- a bilayer of α-In2Se3-type In2S3 (fourfold side up) on α-In2Se3-type In2S3 (fourfold side down) in AbBcA CaBbC stacking, sites lettered from the bottom, anions in capitals: rev-vdW-DF2 (remark: not checked against measurements; sensitive to the choice of valence shells) energy relative to AbBcA BcAaB stacking 8.68 meV per unit cell, perpendicular distance between facing atomic planes of neighbouring layers 2.934 Å
- bilayer of α-In2Se3-type Ga2S3 (fourfold side up) on α-In2Se3-type Ga2S3 (fourfold side down) in AbBcA AbCcA stacking, sites lettered from the bottom, anions in capitals: optB86b-vdW (remark: not checked against measurements; sensitive to the choice of valence shells) energy relative to AbBcA BcAaB stacking 77.96 meV per unit cell, perpendicular distance between facing atomic planes of neighbouring layers 3.724 Å
- a bilayer of α-In2Se3 (fourfold side up) on α-In2Se3 (fourfold side down) with its upper layer shifted 1/6 of the cell's long diagonal from AbBcA AbCcA stacking, sites lettered from the bottom, anions in capitals, AbBcA BcAaB is at 1/3: r2SCAN+rVV10 (remark: not checked against measurements) energy relative to AbBcA BcAaB stacking 59.12 meV per unit cell, perpendicular distance between facing atomic planes of neighbouring layers 3.385 Å
- bilayer of α-In2Se3-type Ga2Se3 (fourfold side up) on α-In2Se3-type Ga2Se3 (fourfold side down) midway between AbBcA BcAaB and AbBcA CaBbC stacking, sites lettered from the bottom, anions in capitals: optB86b-vdW (remark: not checked against measurements; sensitive to the choice of valence shells) energy relative to AbBcA BcAaB stacking 25.45 meV per unit cell, perpendicular distance between facing atomic planes of neighbouring layers 3.226 Å